Task: estimate the MACE-MPA-0 (machine-learned potential) result for W2MoSi6 (space group C2/m) (+1% biaxial strain in the (001) plane, other dimensions held).
Answer: strain energy 5.737 meV atom⁻¹ and mean in-plane stress σ_∥ (positive = tensile) 6.630 GPa

Task: estimate the PBE result for LuGaO₃ (space group P6₃/mmc) ((112̄0) biaxial strain, ε = -0.8%) (remark: doubtful).
Answer: strain energy 1.393 meV atom⁻¹

Q: What does PBEsol give for alpha-quartz SiO₂ (uniaxial [0001] strain of +0.75%)?
A: The strain energy is 0.130 meV atom⁻¹ and the σ_uniaxial (tensile > 0) is 0.678 GPa.

Q: What does PET-OMat-S (machine-learned potential) give for Pr₂CuO₄ (space group I4/mmm) (+3.6% [100]/[001] shear strain)?
A: The strain energy is 2.025 meV atom⁻¹ and the shear stress component is 1.256 GPa.

Q: What does PBE give for YSi₂NbO₈ (space group I4̄) ((001) biaxial strain, ε = -3.6%)?
A: The strain energy is 38.02 meV atom⁻¹ and the mean in-plane stress σ_∥ (positive = tensile) is -16.80 GPa.

Task: estimate the PET-OMat-S (machine-learned potential) result for Ni₃AgCu₂Sn₂ (space group Pmm2) ((001) biaxial strain, ε = +1.2%).
Answer: strain energy 1.745 meV atom⁻¹ and mean in-plane stress σ_∥ (positive = tensile) 1.598 GPa

Task: estimate the PET-MAD-S 1.6 (machine-learned potential) result for Ga₄Al₂N₃As₃ (space group P3m1) ((0001) biaxial strain, ε = -3%).
Answer: strain energy 16.70 meV atom⁻¹ and mean in-plane stress σ_∥ (positive = tensile) -5.634 GPa

Q: What does r2SCAN give for rutile GeO₂ (space group P4₂/mnm) ((001) biaxial strain, ε = +0.5%)?
A: The strain energy is 0.551 meV atom⁻¹ and the mean in-plane stress σ_∥ (positive = tensile) is 2.013 GPa.

Task: estimate the Stillinger-Weber (force field) result for a sheet of WSSe (biaxially strained in plane by -0.8%).
Answer: strain energy 1.812 meV atom⁻¹ and average in-plane stress σ_2D (+ tensile, − compressive) -1.247 N/m

Task: estimate the MACE-MPA-0 (machine-learned potential) result for Zn2SnGeO6 (space group R3) (+1.6% biaxial strain in the (0001) plane).
Answer: strain energy 6.196 meV atom⁻¹ and mean in-plane stress σ_∥ (positive = tensile) 5.648 GPa

Task: estimate the MACE-MPA-0 (machine-learned potential) result for Mg₃Y₂As₄ (space group P4̄3m) (ε_biax = +1.5% in the (001) plane, all other strains zero).
Answer: strain energy 4.770 meV atom⁻¹ and mean in-plane stress σ_∥ (positive = tensile) 1.692 GPa

Q: What does MACE-MPA-0 (machine-learned potential) give for ScIn₂AlO₆ (space group Cm) (uniaxial [100] strain of +1%)?
A: The strain energy is 0.470 meV atom⁻¹ and the σ_uniaxial (tensile > 0) is 1.153 GPa.